Compound & Symmetry & Method & Cell volume per atom [Å³ per atom] \\
\hline
Mg3ZnCd2Te6 & Cm & DFT-PBEsol & 32.7 \\